Task: estimate the ωB97M-V//ωB97X-D3(BJ) result for the gas-phase dissociative ionization e⁻ + BH(NHMe)2 → B(NHMe)2⁺ + H + 2 e⁻ (remark: not checked against measurements).
Answer: thermodynamic energy threshold E_thr at 0 K 9.87 eV

Q: What does HISS give for interstitial C in monoclinic HfO2 (space group P21/c) (net spin 0 μB at charge +4 and 1 μB at charge +3, in a metastable form at charge +3) (remark: one charge is never the lowest (negative U); this method missed its lab check)?
A: The transition level (4+/3+) above E_v is 5.21 eV and the transition level (4+/3+) below E_c is 1.36 eV.

Q: What does B3LYP-D4/C-PCM with no outer waters give for [Fe(C2O4)(H2O)4](aq) (octahedral, quintet, ligand bound by 2 carboxyl O; ligand, in any protonation state: oxalate)?
A: The highest ν_harm is 3833 1/cm.

Task: estimate the harmonic transition-state theory on r²SCAN+rVV10//rev-vdW-DF2 result for the elementary step BH3* + Cl* ⟶ BH2* + HCl* on Cl-precovered Mo(110) at 5.3 Cl per nm² (simulation cell of 1.12 nm² in the surface plane) (remark: the same calculation in rev-vdW-DF2 missed its lab check on clean surfaces' barriers; the layer rearranges into a higher form than its reference, and a lower one may exist).
Answer: log10 k_fwd (s⁻¹ per site, unit coverages) at 200 °C -7.6, log10 k_fwd (s⁻¹ per site, unit coverages) at 300 °C -3.7 and log10 k_fwd (s⁻¹ per site, unit coverages) at 400 °C -1.0

Task: estimate the RPBE + a Boltzmann size-effect model result for theta-CuGa2 (single-crystalline, specularity parameter p = 0, average over crystal orientations) (remark: not checked against measurements; its bulk resistivity comes from a calculation that missed its lab check).
Answer: 295 K resistivity of a 5 nm-thick film 18.5 micro-ohm cm, 295 K resistivity of a 10 nm-thick film 13.9 micro-ohm cm, 295 K resistivity of a 20 nm-thick film 11.4 micro-ohm cm and 295 K resistivity of a 50 nm-thick film 9.90 micro-ohm cm

Q: What does HSE06 give for interstitial oxygen in bixbyite In2O3 (ground-state configuration in each charge state) (remark: the supercell may bias an open shell's anisotropy; not checked against measurements)?
A: The Fermi level above E_V at which the stable charge state changes between +2 and +1, for a hydrostatic volume change of -1.5% is 0.632 eV, the Fermi level above E_V at which the stable charge state changes between +2 and +1, for a hydrostatic volume change of +1.5% is 0.687 eV, the charge transition level ε(+2/+1) relative to the VBM at -2% biaxial strain in the (001) plane, most favorable defect orientation is 0.664 eV, the charge transition level ε(+2/+1) relative to the VBM at +2% biaxial strain in the (001) plane, most favorable defect orientation is 0.780 eV, the ε(+2/+1) − E_VBM for the lowest-energy orientation under [110] uniaxial stress at -1% strain is 0.670 eV and the ε(+2/+1) − E_VBM for the lowest-energy orientation under [110] uniaxial stress at +1% strain is 0.662 eV.

Task: estimate the ωB97M-V//ωB97X-D3(BJ) result for the gas-phase dissociative ionization e⁻ + MoCl(OEt) → Mo(OEt) + Cl⁺ + 2 e⁻ (remark: not checked against measurements).
Answer: thermodynamic energy threshold E_thr at 0 K 17.35 eV

Task: estimate the HSE06 result for oxygen interstitial (O_i) in amorphous InGaZnO4 (at a site where it rests at charge 0 as a peroxide ion, with O bonded to Ga at 2.05 Å, and O bonded to In at 2.15 Å, In at 2.21 Å, In at 2.65 Å) (remark: a learned potential made the glass; not checked against measurements, and a related check on crystals missed; a single hole may be bound too weakly; one site in one model).
Answer: effective correlation energy U -0.59 eV

Q: What does optB88-vdW//rev-vdW-DF2 give for the reaction Cu(acac)2* → Cu(CH3C(O)CHC(CH2)O)(acac)* + H* on Al-terminated θ-CuAl2(001) precovered with 1.6 acac per nm² (1.83 nm² cell, acac: acetylacetonate) (remark: the same calculation in rev-vdW-DF2 missed its lab check on clean surfaces' barriers; the surface itself rearranges; the layer rearranges into a higher form than its reference, and a lower one may exist)?
A: The saddle-point energy with respect to the gaseous reactant is -3.48 eV and the change in transition-state energy from the clean surface, with both energies relative to the gas is 0.31 eV.

Task: estimate the HSE06-D3(BJ)//r²SCAN+rVV10 result for methoxo(methyl)bis(methylcyclopentadienyl)hafnium adsorbed on a full inhibitor layer of (dimethylamino)trimethylsilane (bound by SiMe3(NMe2) + H* → SiC3H9* + C2H7N; 2.8 per nm²) on amorphous SiO2 with 4.1 OH/nm² (lateral cell area: 1.45 nm²) (remark: not checked against measurements; one patch of a glass that a learned potential made; the slab has a lower form).
Answer: ΔE_ads for the molecularly adsorbed state (negative = stable) -0.78 eV

Q: What does HSE06 on r²SCAN+rVV10 geometries give for cation-codoped polar orthorhombic ZrO2 containing Ca (3.12% of cation sites) and Ta (6.25% of cation sites) (fully relaxed, one Zr29Ta2CaO64 SQS, uniform switching through the tetragonal P4_2/nmc structure) (remark: not checked against measurements)?
A: The transition-state energy for polarization switching, relative to the initial polar state is 39.3 meV per formula unit.

Task: estimate the ωB97M-V//ωB97X-D3(BJ) result for dissociative electron capture by gaseous MoF4Cl to give MoF4⁻ and atomic chlorine (remark: not checked against measurements).
Answer: thermodynamic energy threshold E_thr at 0 K 0.11 eV

Q: What does rev-vdW-DF2 give for the reaction Ru(CO)* → Ru* + CO* on Al-terminated RuAl(100) (remark: this method missed its lab check)?
A: The forward barrier E_a,fwd, referenced to the adsorbed reactant is 1.91 eV.

Q: What does HSE06//r²SCAN+rVV10 give for the removal of one surface atom as H2O(g) on rearranged configuration of a-Al2O3 with surface OH after HCl adsorption at 1.8 molecules/nm² (lateral cell area of 1.11 nm²) (remark: not checked against measurements; a rebuilt layer, which a real surface needn't reach; an upper bound; one patch of a glass that a learned potential made)?
A: The removal energy of the most easily removed site found, with surface species providing any ligands is 0.77 eV.

Task: estimate the ωB97X-D3(BJ) result for the gas-phase reaction SiCl(CH3)3 + Si(OH)2(OSiH3)2 → Si(CH3)3(OSi(OH)(OSiH3)2) + HCl (second reactant: a molecular model of a geminal silanol; surface modeled: silica).
Answer: Δ_rS(298 K, 1 bar) -26.5 J/(mol K) and zero-point energy correction to the reaction enthalpy -9.6 kJ mol⁻¹

Task: estimate the r²SCAN with HSE06 band edges result for an interstitial platinum atom in α-N4Si3 (remark: a lower state may be missing; spin-orbit coupling matters here, and is left out; less sure for a partly filled d or f shell; a charge may not be stable; the host's gap may be too narrow).
Answer: acceptor level (0/-) above E_v 4.39 eV, acceptor level (0/-) below E_c 1.74 eV, double acceptor level (-/2-) above E_v 4.55 eV and double acceptor level (-/2-) below E_c 1.58 eV

Task: estimate the optB88-vdW//rev-vdW-DF2 result for H loss from Si2H6* to give SiH3SiH2* and H* on the Si-terminated (10-11) facet of hexagonal-phase MoSi2 (remark: the same calculation in rev-vdW-DF2 missed its lab check; the saddle is mainly another motion than the bond's breaking).
Answer: forward barrier E_a,fwd, referenced to the adsorbed reactant 0.26 eV and saddle-point energy with respect to the gaseous reactant -0.20 eV

Task: estimate the harmonic transition-state theory on rev-vdW-DF2 result for the reaction Ru(tmm)(CO)* → Ru(tmm)* + CO* on Ru(10-11) (tmm: trimethylenemethane) (remark: this method missed its lab check on barriers).
Answer: log10 of the forward rate coefficient in s⁻¹ at 200 °C 10.7, log10 of the forward rate coefficient in s⁻¹ at 300 °C 11.1, log10 of the forward rate coefficient in s⁻¹ at 400 °C 11.3 and lg(k_rev/s⁻¹) at 300 °C, site-normalised, unit coverages 10.0

Q: What does PBEsol on r²SCAN geometries give for the I2 stacking fault on (0001) in BN (space group P63mc)?
A: The planar fault energy is -212 mJ/m².

Q: What does PBEsol at r²SCAN's lattice give for a pair made of substitutional boron and substitutional platinum in diamond cubic Si (space group Fd-3m) (charge 0, Cs but nearly C3v symmetry, local vibrational mode: the highest of 2, mainly a stretch of Si-B)?
A: The harmonic wavenumber for a supercell of 64 lattice sites with single-k-point sampling is 643 1/cm.

Q: What does LDA give for O-substituted wurtzite Al0.67Sc0.33N (anion-site fraction 6.25%) with compensating cation vacancies (cation-site fraction 2.08%) (σ = 0, Al31Sc16N45O3 SQS (one configuration), lowest path found for P reversal of 48 f.u., no constraint on the path) (remark: not checked against measurements)?
A: The transition-state energy for polarization switching, relative to the initial polar state is 58.2 meV per formula unit.

Task: estimate the ωB97M-V//ωB97X-D3(BJ) result for gaseous ZrMe3⁺ (cation of: trimethylzirconium).
Answer: 2S+1 (ground state) 1

Q: What does r2SCAN give for near-interfacial V_O in an amorphous Al2O3/SiO2 bilayer, both layers amorphous (2.6 Å into the amorphous Al2O3 from interface 1, total charge +1, reaction: H in the O vacancy → the vacancy + H on a nearby anion) (remark: one path at one site in one model; the products have a lower arrangement; only H's modes are counted; not checked against measurements)?
A: The ZPE correction to the forward barrier (H) is -0.047 eV, the zero-point energy of the transition state minus that of the reactant state, with deuterium is -0.033 eV, the zero-point vibrational energy correction to the reverse activation barrier, ordinary hydrogen (¹H) is -0.153 eV, the ΔZPE of the reverse barrier with deuterium is -0.108 eV, the ΔE_ZPE (reaction, H) is 0.106 eV and the reaction-energy shift from zero-point motion for ²H is 0.075 eV.

Task: estimate the r²SCAN+rVV10 result for a top Co atom (originally bonded to 5 Cl) carrying 2 CO on (10-14) CoCl2 surface (lateral cell area of 1.49 nm²) (remark: another spin state is close in energy).
Answer: Bader charge of the Co atom 1.03 e, total Bader charge on the ligands 0.00 e, displacement of the Co atom away from the surface 1.55 angstrom, shortest bond length between the Co atom and the surface 2.24 angstrom and number of bonds still linking the Co atom to the surface 3